* GaP (space group F-43m), perfect 0° (screw) dislocation, Burgers vector 1/2⟨110⟩, line along ⟨110⟩, core structure: glide set, reconstructed with a double period, dipole array with cores 19 Å apart: dielectric-dependent r2SCAN hybrid on r2SCAN geometries (remark: the same calculation in r2SCAN missed its lab check; the lowest core is split in two, so its energy depends on the cell) relative core energy ΔE_core (vs the r2SCAN ground-state core) 0.039 eV/Å